Simulation summary

According to DFT (LDA), Sc₂GeTe in P6₃/mmc, hexagonal (uniaxial [112̄0] strain of +3.6%) has an electronic DOS in a window of about ±0.2 eV centered on the Fermi energy of 0.218 states/eV per atom. At the HSE06+D3(BJ) level, NaCdI₃ in C2/m, monoclinic (cell parameters taken from AgCdI₃) shows a lowest ω_opt(Γ) (< 0 if imaginary) of -35.18 cm-1. According to DFT-r2SCAN, BaZnO₂ in P3₁21, trigonal (uniaxial [11̄00] strain of -2%) has a strain energy per atom of 1.893 meV atom⁻¹ and a tension-positive uniaxial stress of -1.813 GPa. According to DFT-r2SCAN, CsSbTe₂ in R3m, rhombohedral (remark: doubtful) has a hole effective mass (harmonic mean over directions) of 1.422 m_e. According to DFT (LDA), Sr2AuZn in R3m has an atomic volume of 32.1 Å^3/atom. At the DFT-PBEsol level, BaLaPt2Bi2 in P-3m1 shows an atomic volume of 28.1 Å^3/atom. According to DFT-PBEsol, CsAuF₄ in Immm, orthorhombic has a relative permittivity εr (electronic contribution, averaged over directions) of 2.594 and a n_avg (long-wavelength limit, mean over directions) of 1.611. According to MS0, IrNiCu in I4mm (at 2.5 GPa) has an atomic volume of 11.8 Å^3/atom.